{"formula": "C17H17N3O2S", "sg": "#4", "xc": "r2SCAN+rVV10", "C–H nearest-neighbor distance [angstrom]": 1.08, "distance between nearest nitrogen atoms [angstrom]": 1.14, "distance between nearest carbon atoms [angstrom]": 1.33, "O–S nearest-neighbor distance [angstrom]": 1.45}
{"formula": "BaMgPt", "sg": "#129", "xc": "DFT-r2SCAN", "Mg–Pt nearest-neighbor distance [angstrom]": 2.74, "Ba–Pt nearest-neighbor distance [angstrom]": 3.35}
{"formula": "HfPt2", "sg": "Cmcm", "xc": "DFT-r2SCAN", "Hf–Pt nearest-neighbor distance [angstrom]": 2.71, "distance between nearest platinum atoms [angstrom]": 2.73}
{"formula": "KYPaS4", "sg": "Imma", "xc": "r2SCAN+rVV10", "Pa–S nearest-neighbor distance [angstrom]": 2.73, "Y–S nearest-neighbor distance [angstrom]": 2.75, "K–S nearest-neighbor distance [angstrom]": 2.92}
{"formula": "GdAsS", "sg": "#62", "xc": "DFT-r2SCAN", "distance between nearest arsenic atoms [angstrom]": 2.53, "Gd–S nearest-neighbor distance [angstrom]": 2.82}
{"formula": "LiAmSiO4", "sg": "#14", "xc": "DFT-r2SCAN", "Si–O nearest-neighbor distance [angstrom]": 1.63, "Li–O nearest-neighbor distance [angstrom]": 1.94, "Am–O nearest-neighbor distance [angstrom]": 2.36}
{"formula": "V9GaGeSi", "sg": "#25", "xc": "DFT-r2SCAN", "distance between nearest vanadium atoms [angstrom]": 2.31, "V–Si nearest-neighbor distance [angstrom]": 2.59, "V–Ga nearest-neighbor distance [angstrom]": 2.64, "V–Ge nearest-neighbor distance [angstrom]": 2.64}
{"formula": "K2NaI3", "sg": "#71", "xc": "r2SCAN+rVV10", "Na–I nearest-neighbor distance [angstrom]": 3.25, "K–I nearest-neighbor distance [angstrom]": 3.44}